First-principles data

Within DFT (r2SCAN), KTaO3 [Pm-3m] (cubic perovskite structure, in shear on (001) along [110], other stresses relaxed) (remark: past the first instability in r2SCAN) is found to have a distance between the K-O neighbours that the load stretches most (at 28% shear strain) of 3.141 Å, a distance between the K-O neighbours that the load stretches most (at 31.5% shear strain) of 3.190 Å, a distance between the K-O neighbours that the load stretches most (at 35% shear strain) of 3.241 Å, a distance between the K-O neighbours that the load stretches most (at 38.5% shear strain) of 3.300 Å, a distance between the K-O neighbours that the load stretches most (at 42% shear strain) of 3.364 Å and a distance between the K-O neighbours that the load stretches most (at 45.5% shear strain) of 3.434 Å.